transition-state theory on r2SCAN+rVV10 run on Si₂₇C₁₈O₄₅H₅₄ model of porous organosilicate glass (SiCOH) with two methyls for every three silicon atoms, one triplet O2 molecule, bottleneck geometry for a single cell: centre to nearest atom of the empty glass 2.79 Å, shortest guest–glass separation O···H 2.81 Å (remark: not checked against measurements; the glass is a bond-switching model; the search can miss sites where the gas takes an electron or reacts; may be far too high, as there is hardly a barrier; the top is approximate, as no saddle converged; uncertain by an order of magnitude or more; a real film may be far more permeable) finished: decimal logarithm of the permeability P (mol m⁻¹ s⁻¹ Pa⁻¹) of that simulation cell in the dilute-gas limit at 25 °C = -10.9, decimal logarithm of the permeability P (mol m⁻¹ s⁻¹ Pa⁻¹) of that simulation cell in the dilute-gas limit at 200 °C = -11.4, decimal logarithm of the permeability P (mol m⁻¹ s⁻¹ Pa⁻¹) of that simulation cell in the dilute-gas limit at 400 °C = -11.6
transition-state theory on r2SCAN+rVV10 run on amorphous SiO2 of low density, one HCl molecule (remark: not checked against measurements; the glass is a bond-switching model; uncertain by an order of magnitude or more; a real film may be far more permeable; in some cells the top is approximate, as no saddle converged) finished: log10 permeability in mol/(m s Pa) at 200 °C (dilute-gas limit, median of 5 cells) = -14.7, log10 permeability in mol/(m s Pa) at 400 °C (dilute-gas limit, median of 5 cells) = -14.8, log10 permeability in mol/(m s Pa) at 900 °C (dilute-gas limit, median of 5 cells) = -14.7